First-principles data

1. solid Bi(OtBu)3, crystalline molecular solid of P63 symmetry, 6 formula units per primitive unit cell: rev-vdW-DF2 mean Bi-O bond length 2.125 Å, closest approach of carbon and hydrogen atoms in different molecules 2.62 Å, shortest intermolecular H···H distance 2.22 Å, shortest intermolecular C···C distance 3.63 Å, shortest intermolecular Bi···Bi distance 4.06 Å